{"formula": "ordered Mg0.375Cd0.625Se2", "sg": "P1, No. 1", "case": "temperature: 300", "xc": "r2SCAN+rVV10", "κL along c at 300 K (r2SCAN-BTE) [W/m·K]": 1.53}
{"formula": "MgGe2P2Cl2", "sg": "R-3m, No. 166", "case": "temperature: 300", "xc": "r2SCAN+rVV10", "κL along c at 300 K (r2SCAN-BTE) [W/m·K]": 0.89}
{"formula": "CdAl2Te4", "sg": "Pmm2", "case": "temperature: 300", "xc": "r2SCAN+rVV10", "κL along c at 300 K (r2SCAN-BTE) [W/m·K]": 1.79}
{"formula": "distrontium germanide", "sg": "Fm-3m, No. 225", "case": "temperature: 300", "xc": "r2SCAN", "κL along c at 300 K (r2SCAN-BTE) [W/m·K]": 3.62}
{"formula": "AuGaSe2 (gold gallium selenide)", "sg": "Ibam, No. 72", "case": "temperature: 300", "xc": "r2SCAN+rVV10", "κL along c at 300 K (r2SCAN-BTE) [W/m·K]": 6.08}
{"formula": "Pt3SnO8 (platinum tin oxide)", "sg": "P2/m, No. 10", "case": "temperature: 300", "xc": "r2SCAN", "κL along c at 300 K (r2SCAN-BTE) [W/m·K]": 36.44}
{"formula": "Cd2SbAs", "sg": "Pca21", "case": "temperature: 300", "xc": "r2SCAN+rVV10", "κL along c at 300 K (r2SCAN-BTE) [W/m·K]": 1.02}
{"formula": "ZnGa2GeN4", "sg": "Cmc21", "case": "temperature: 300", "xc": "r2SCAN", "κL along c at 300 K (r2SCAN-BTE) [W/m·K]": 101.93}
{"formula": "Ge2Si5As", "sg": "P-3m1, No. 164", "case": "temperature: 300", "xc": "r2SCAN+D4", "κL along c at 300 K (r2SCAN-BTE) [W/m·K]": 2.57}
{"formula": "3R delafossite YCuO2", "case": "temperature: 300", "xc": "r2SCAN", "κL along c at 300 K (r2SCAN-BTE) [W/m·K]": 23.53}
{"formula": "CuAuGa2Te4 (copper gold gallium telluride)", "sg": "Pc, No. 7", "case": "temperature: 300", "xc": "r2SCAN", "κL along c at 300 K (r2SCAN-BTE) [W/m·K]": 1.15}
{"formula": "AlIrO3 (aluminum iridium oxide)", "sg": "P6_3/mmc, No. 194", "case": "temperature: 300", "xc": "r2SCAN", "κL along c at 300 K (r2SCAN-BTE) [W/m·K]": 38.98}